Calculated properties

Calculations on a sheet of GaTe (on the lattice of GaSe) with LAK yield an E<sub>vac</sub> − E<sub>VBM</sub> of 4.8 eV.

With rigid-ion Morse (force field), we obtain for ordered BaZr<sub>0.5</sub>Ti<sub>0.5</sub>O<sub>3</sub> in P4/mmm, No. 123 (external pressure of 8 GPa) a volume of 13 Å3/atom.

Calculations on cubic Laves phase Ni<sub>2</sub>Zr with PBE+rVV10L yield a DOS near E<sub>F</sub> (about ±0.2 eV) of 1.032 states/eV per atom.

Calculations on a sheet of ScInSb2S6 with HSEsol yield a calculated direct band gap of 1.959 eV.